Ti5N6 in Cmmm by a learned potential, on slabs that it relaxed and DFT didn't -> average surface energy of the equilibrium crystal shape from slabs relaxed with a machine-learned potential rather than DFT 1.51 J/m^2, Wulff area fraction of the main facet family from slabs relaxed with a machine-learning potential but not with DFT 38 %, flatness of the Wulff construction from slabs optimized with a machine-learned interatomic potential and not with DFT 1.18, elongation of the Wulff construction from slabs optimized with a machine learning interatomic potential but not with DFT 1.11, sphericity of the equilibrium crystal shape from slabs relaxed with a machine-learning potential rather than DFT 0.80
YCuTh2O5S in P4/nmm by HSE06 -> calculated direct gap E_g^dir 2.71 eV, calculated band gap in the presence of spin-orbit coupling 2.70 eV